Calculated properties

| crystal | symmetry | case | method | remark | result |
|---|---|---|---|---|---|
| MgGeN2 | I-42d | - | PBEsol | - | average electron effective mass 0.23 mₑ |
| monoclinic AgCNS | - | [010], [100] shear strain component = +1.5% | PBEsol | - | static dielectric constant κ 13 |
| Mo1 Zn6 Zr1 | P4/mmm, no. 123 | - | PBEsol+DMFT | - | calculated VBM–CBM gap 0.0 eV |
| Zr2CdC | P63/mmc | - | SevenNet-0 (machine-learned potential) | without LO-TO splitting | ω_max(Γ) 483 1/cm |
| CuPN2 | I-42d | +1.5% uniaxial strain along [110] | SG4 | - | V/N 9 A^3/atom |
| As1 Mg2 P1 Sr1 | P3m1, no. 156 | - | HSE06 | - | calculated VBM–CBM gap 2.0 eV |
| Ba2SrCaTa2O9 | P-3m1 | - | OFR2 | - | calculated VBM–CBM gap 3.3 eV |
| Ba1 I1 Li1 O6 Sr1 | R3, no. 146 | - | SCAN+rVV10 | doubtful: it includes the strain energy of another functional's geometry | ΔHf -2.2 eV/atom |
| La2 P2 Pd1 Pt1 | P-6m2, no. 187 | - | rMS-RPBEl | - | ΔHf -1.4 eV/atom |
| half-Heusler ZrCoAs | - | biaxially strained by +2.4% in the (001) plane, cell otherwise fixed | SCAN0 | - | strain energy per atom 22.80 meV/atom; average in-plane stress (σxx + σyy)/2 (tensile > 0) 9.344 GPa |
| Fe1 Hf1 Ti2 | Immm, no. 71 | - | MACE-MPA-0 (machine-learned potential) | - | Hill shear modulus 55.47 GPa; E_Hill 146.8 GPa; Poisson's ratio from the Hill-averaged bulk and shear moduli 0.324; longitudinal acoustic velocity (polycrystalline average) 4.992 km/s; polycrystalline transverse sound velocity 2.550 km/s; Debye temperature from elastic constants 337.1 K |
| Br3 Cl1 Hg1 K2 | Cm, no. 8 | - | PBEsol | - | Hill shear modulus 7.17 GPa; E_Hill 19.00 GPa; max. Γ phonon freq. (computed cell) 239.7 1/cm; Poisson's ratio from the Hill-averaged bulk and shear moduli 0.324; longitudinal acoustic velocity (polycrystalline average) 2.590 km/s; polycrystalline transverse sound velocity 1.320 km/s |
| Mo1 Re1 S3 Se1 | P3m1, no. 156 | - | HSE06+D3(BJ) | - | density of states N(E) averaged over approximately EF ± 0.2 eV 0.339 states/eV per atom |
| Ni1 O2 | P63mc, no. 186 | - | HSE06+D3 | doubtful: two programs disagree under rVV10 | lattice parameter c 9.134 Å |
| delta-TiCu | P4/mmm, no. 123 | - | OFR2 | - | calculated VBM–CBM gap 0.0 eV |
| Hg3 Te5 Zn2 | I-4m2, no. 119 | [001] axis strained uniaxially by -1.2% | PBEsol | - | strain energy per atom 0.405 meV/atom; uniaxial stress (tension positive) -0.335 GPa |